{"formula": "pristine CoSi2(111) terminated by a complete Si–Co–Si triple layer", "case": "C atom (in C3H5O; bonded to 2 H and 2 C) of reacted EtCOOH (split into C3H5O (on Co and Si) and OH (on Si)), coverage 0.91 per nm²", "xc": "RPBE ΔSCF on r²SCAN+rVV10 geometries", "remark": "not checked against measurements; other products may be lower", "core-level C 1s binding-energy shift (relative to C bonded to 2 H and 2 C in gaseous EtCOOH, after adding the adsorbate-free surface's work function) [eV]": -1.88}
{"formula": "hydroxylated α-Al2O3(0001) termination with 15.3 μ-OH/nm²", "case": "C atom (in C10H14IrO4; bonded to 3 H and C; one of 4 alike) of the adsorbed product of the step O-H* + Ir(acac)3 → O-Ir(acac)2* + Hacac, coverage 0.73 per nm²", "xc": "r²SCAN ΔSCF on r²SCAN+rVV10 geometries", "remark": "not checked against measurements; the product may have lower forms", "core-level C 1s binding-energy shift (relative to C bonded to 3 H and C in gaseous Ir(acac)3) [eV]": -1.03, "initial-state part of the C 1s shift (relative to C bonded to 3 H and C in gaseous Ir(acac)3) [eV]": -0.36, "final-state (screening) part of the C 1s shift (relative to C bonded to 3 H and C in gaseous Ir(acac)3) [eV]": -0.67}
{"formula": "amorphous SiO2 with 4.1 OH groups/nm²", "case": "C atom (in C3H9OSi; bonded to 3 H and Si; one of 2 alike) of the adsorbed product of the step O-H* + SiMe3(OMe) → O-SiMe2(OMe)* + CH4, coverage 0.69 per nm²", "xc": "r²SCAN ΔSCF on r²SCAN+rVV10 geometries", "remark": "not checked against measurements; one small patch, and a learned potential made the glass; the surface is metastable, as it has a lower form; the product may have lower forms", "core-level C 1s binding-energy shift (relative to C bonded to 3 H and Si in gaseous SiMe3(OMe)) [eV]": 0.12, "initial-state part of the C 1s shift (relative to C bonded to 3 H and Si in gaseous SiMe3(OMe)) [eV]": 0.70, "final-state (screening) part of the C 1s shift (relative to C bonded to 3 H and Si in gaseous SiMe3(OMe)) [eV]": -0.58}
{"formula": "Ge(100)-(2×1), with one OH and one H on each dimer, and every OH on the same side of the row", "case": "C atom (in C9H24HfN3; bonded to 3 H and N; one of 3 alike) of the adsorbed product of the step O-H* + Hf(NEtMe)4 → O-Hf(NEtMe)3* + HNEtMe, coverage 0.78 per nm²", "xc": "r²SCAN ΔSCF on r²SCAN+rVV10 geometries", "remark": "not checked against measurements; the product may have lower forms", "binding-energy offset of the C 1s photoemission line from that of C bonded to one N and 3 H in Hf(NMeEt)4 gas [eV]": -0.28, "initial-state term ΔE_init of the C 1s binding-energy shift from C with 3 H and one N as nearest neighbours in Hf(NEtMe)4 vapour [eV]": 0.52, "C 1s final-state shift vs. C bonded to 3 H and N in TEMAHf vapor [eV]": -0.80}
{"formula": "monoclinic HfO2(-111) fluorinated to 18.3 F atoms/nm²", "case": "C atom (bonded to O and Mo; one of 6 alike) of intact adsorbed Mo(CO)6, coverage 0.76 per nm²", "xc": "r²SCAN ΔSCF on r²SCAN+rVV10 geometries", "remark": "not checked against measurements; the surface is metastable, as it has a lower form; a bond of the surface opens", "core-level C 1s binding-energy shift (relative to C bonded to O and Mo in gaseous hexacarbonylmolybdenum) [eV]": -0.11, "initial-state part of the C 1s shift (relative to C bonded to O and Mo in gaseous hexacarbonylmolybdenum) [eV]": 0.65, "final-state (screening) part of the C 1s shift (relative to C bonded to O and Mo in gaseous hexacarbonylmolybdenum) [eV]": -0.76}
{"formula": "hydroxylated m-ZrO2(-111) slab with 4.5 bridge-bonded OH per nm² of surface", "case": "C atom (in C7H11HfN; bonded to 3 H and N; one of 2 alike) of the adsorbed product of the step O-H* + O-Hf(C5H5)(NMe2)2* → (O)2Hf(C5H5)(NMe2)* + HNMe2 (earlier: HfCp(NMe2)3 binds at O-H and loses NMe2 as HNMe2), coverage 0.75 per nm²", "xc": "PBEsol ΔSCF on r²SCAN+rVV10 geometries", "remark": "not checked against measurements; the product may have lower forms", "binding-energy shift of the C 1s photoelectron line from that of C with 3 H and one N as bonded neighbours in the gaseous HfCp(NMe2)3 precursor [eV]": -0.56}
{"formula": "bare a-InGaZnO4", "case": "C atom (bonded to 3 H and Al; C-Al 1.95 Å) of intact adsorbed AlMe3, coverage 0.86 per nm²", "xc": "r²SCAN ΔSCF on r²SCAN+rVV10 geometries", "remark": "not checked against measurements; one small patch, and a learned potential made the glass; at best metastable, as a reacted form is lower", "C 1s XPS chemical shift vs. gas-phase Al(CH3)3 (its C bonded to 3 H and Al) [eV]": -0.51, "initial-state contribution to ΔEB(C 1s), referenced to the C site with one Al and 3 H neighbors in Al(CH3)3(g) [eV]": 0.39, "final-state (screening) part of the C 1s shift (relative to C bonded to 3 H and Al in gaseous AlMe3) [eV]": -0.90}
{"formula": "pristine Cu(111)", "case": "C atom (in CH3; bonded to 3 H, and to 3 Cu of the surface) of reacted ZnMe2 (split into CH3Zn (on Cu) and CH3 (on Cu)), coverage 1.14 per nm²", "xc": "r²SCAN ΔSCF on r²SCAN+rVV10 geometries", "remark": "not checked against measurements; other products may be lower", "core-level C 1s binding-energy shift (relative to C bonded to 3 H and Zn in gaseous ZnMe2, after adding the adsorbate-free surface's work function) [eV]": -1.12, "initial-state part of the C 1s shift (relative to C bonded to 3 H and Zn in gaseous ZnMe2, after adding the adsorbate-free surface's work function) [eV]": 2.02, "final-state (screening) part of the C 1s shift (relative to C bonded to 3 H and Zn in gaseous ZnMe2, after adding the adsorbate-free surface's work function) [eV]": -3.14}
{"formula": "4H-silicon carbide", "case": "V_C–N_C pair, 4H polytype, charge +1, on the C site with 4 Si at 1.89 Å and the C site with 4 Si at 1.88 to 1.90 Å, atom: C with 4 Si at 1.88 to 1.97 Å, 2.9 Å from the defect", "xc": "PBEsol ΔSCF on r²SCAN geometries", "remark": "such values missed their lab check", "carbon 1s core-electron binding energy minus its value at the same site in the defect-free lattice [eV]": 0.75, "C 1s core-level binding energy shift relative to the average over C sites in the perfect crystal [eV]": 0.78}
{"formula": "bare wurtzite ZnO(10-10) surface", "case": "C atom (in C4H12HfN2; bonded to 3 H and N; C-N 1.47 Å; one of 3 alike) of the adsorbed product of the step Hf(NMe2)3* → Hf(NMe2)2* + NMe2* (earlier: Hf(NMe2)4 dissociates at its bond to NMe2), coverage 0.75 per nm²", "xc": "PBEsol ΔSCF on r²SCAN+rVV10 geometries", "remark": "not checked against measurements; the product may have lower forms", "C 1s core-level shift with respect to C bound to 3 H and N in gas-phase Hf(NMe2)4 [eV]": -0.35}
{"formula": "bare Mo(110)", "case": "C atom (bonded to 2 F and C, and to 2 Mo of the surface) of intact adsorbed hexafluorobutadiene, coverage 0.89 per nm²", "xc": "PBEsol ΔSCF on r²SCAN+rVV10 geometries", "remark": "not checked against measurements; at best metastable, as a reacted form is lower", "C 1s core-level shift relative to C bonded to 2 F and one C in gas-phase C4F6 after adding the work function of the adsorbate-free surface [eV]": -3.37}
{"formula": "pristine Ru(0001)", "case": "C atom (in C6H18N3Si; bonded to 3 H and N; C-N 1.45 Å) of reacted SiH(NMe2)3 (split into C6H18N3Si (on Ru) and H (on Ru)), coverage 0.99 per nm²", "xc": "RPBE ΔSCF on r²SCAN+rVV10 geometries", "remark": "not checked against measurements; other products may be lower; the hole is probably overscreened in this small cell", "ΔEB(C 1s) relative to gas-phase 3DMAS (C bound to 3 H and N), with Φ of the adsorbate-free surface added to the adsorbate's EB [eV]": -0.74}
{"formula": "hydroxylated (111) surface of bixbyite-type In2O3 with a bridging OH coverage of 3.4 nm⁻²", "case": "C atom (in C9H24HfN3; bonded to 3 H and N; C-N 1.45 Å) of the adsorbed product of the step O-H* + Hf(NEtMe)4 → O-Hf(NEtMe)3* + HNEtMe, coverage 0.56 per nm²", "xc": "HSE06 ΔSCF on r²SCAN+rVV10 geometries", "remark": "not checked against measurements; the product may have lower forms", "binding-energy offset of the C 1s photoemission line from that of C bonded to one N and 3 H in Hf(NMeEt)4 gas [eV]": -1.26}
{"formula": "Cl-terminated Si(100)-(2×1) (one Cl per dimer atom)", "case": "C atom (in C2HF3O2; bonded to 3 F and C) of reacted CF3COOH (inserted into a surface Si-Si bond), coverage 0.85 per nm²", "xc": "HSE06 ΔSCF on r²SCAN+rVV10 geometries", "remark": "not checked against measurements; other products may be lower; less sure, as electrons probably drifted into a level that the hole pulls down", "C 1s binding energy shift relative to C bonded to 3 F and C in gas-phase CF3COOH [eV]": -1.73}
{"formula": "SiO2 on the polar faces of 4H-SiC (model 2)", "case": "C atom (bonded to 4 Si at 1.74 to 1.84 Å; 2.2 Å from the defect's centre; 1.8 Å into the 4H-SiC from the interface at the Si face (0001) of 4H-SiC) at a C dangling bond (backed by three Si, a C adatom over a second-layer C) (charge 0; spin moment 1 μB; 0.4 Å into the amorphous SiO2 from the interface at the Si face (0001) of 4H-SiC) in a stack", "xc": "r²SCAN ΔSCF on HSE06 geometries", "remark": "atoms' shifts narrowly missed their lab check; one small model of the interface; the mean of any spin-split line", "C 1s chemical shift relative to the same atom in the absence of the defect [eV]": 0.27}
{"formula": "clean RuAl(110)", "case": "C atom (bonded to 3 H and C; one of 2 alike) of intact adsorbed tricarbonyl(2,3-dimethylbutadiene)ruthenium, coverage 1.00 per nm²", "xc": "r²SCAN ΔSCF on r²SCAN+rVV10 geometries", "remark": "not checked against measurements; at best metastable, as a reacted form is lower; the hole is probably overscreened in this small cell; a charge-transfer final state, so the main line may lie higher", "core-level C 1s binding-energy shift (relative to C bonded to 3 H and C in gaseous Ru(dmbd)(CO)3, after adding the adsorbate-free surface's work function) [eV]": -1.38, "final-state (screening) part of the C 1s shift (relative to C bonded to 3 H and C in gaseous Ru(dmbd)(CO)3, after adding the adsorbate-free surface's work function) [eV]": -1.45}